DFT results

Task: estimate the r²SCAN+rVV10 result for Ga2S3 [R-3m].
Answer: effective hole mass m_h* along the direction of largest mass 2.86 m_0, splitting between the top two valence bands at the VBM 0.59 eV, minimum interband spacing to the next-higher band over near-edge electron states 2.86 eV, smallest separation ΔE_min to the next band for near-edge hole states 0.06 eV and average in-plane m_e* 0.24 m_0

Q: What does GW (G0W0 from r²SCAN) give for SiH2 [Pnma] (start: r²SCAN)?
A: The calculated bandgap is 4.77 eV.

Task: estimate the r²SCAN result for ammonium tetrafluorogallate [I-4c2, no. 120].
Answer: calculated bandgap 6.55 eV

Task: estimate the r²SCAN result for barium pentafluoroaluminate [P212121, no. 19].
Answer: ΔE_f -4.07 eV per atom